Computed values

Task: estimate the mBEEF result for Se substituting for O (site 3 of 3) in WPO5 [C2/c] (1 in 20).
Answer: DOS near E$_{F}$ (about ±0.4 eV) 0.410 states/eV per atom

Q: What does rVV10 give for a neutral sulfur vacancy defect (site 2 of 5) in TaW$_{3}$S$_{5}$Se$_{3}$ [#6] (24-atom simulation cell)?
A: The DOS near E$_{F}$ (about ±0.4 eV) is 0.321 states/eV per atom.

Task: estimate the r²SCAN result for Ti$_{2}$Ta$_{2}$Co [#139].
Answer: DOS near E$_{F}$ (about ±0.4 eV) 1.016 states/eV per atom, spin polarisation in the vicinity of the Fermi level 5.90 % and maximum site-projected spin moment 1.211 Bohr magnetons

Q: What does HSE give for Nb$_{2}$Mo$_{2}$AlC$_{3}$ [#194]?
A: The DOS near E$_{F}$ (about ±0.4 eV) is 0.359 states/eV per atom, the Hill shear modulus is 130.7 GPa, the Hill Young's modulus E$_{H}$ is 333.6 GPa, the elastic stiffness coefficient c$_{11}$ is 489.9 GPa, the elastic stiffness coefficient c$_{12}$ is 149.9 GPa and the elastic stiffness coefficient c$_{13}$ is 142.3 GPa.

Task: estimate the HISS result for a neutral titanium vacancy defect (site 2 of 2) in TiWN$_{2}$ [#156] (32-atom simulation cell).
Answer: DOS near E$_{F}$ (about ±0.4 eV) 0.335 states/eV per atom

Task: estimate the r²SCAN result for a neutral molybdenum vacancy defect in Mo$_{2}$Al [#164] (27-atom simulation cell).
Answer: DOS near E$_{F}$ (about ±0.4 eV) 0.497 states/eV per atom

Q: What does HSE give for a neutral indium vacancy defect in Y$_{3}$InO [#194] (30-atom simulation cell)?
A: The DOS near E$_{F}$ (about ±0.4 eV) is 0.842 states/eV per atom.

Task: estimate the HSE result for zinc substituting for germanium in La$_{3}$Al$_{4}$Ge$_{2}$ [#12] (on 1 of 6 sublattice sites).
Answer: DOS near E$_{F}$ (about ±0.4 eV) 0.358 states/eV per atom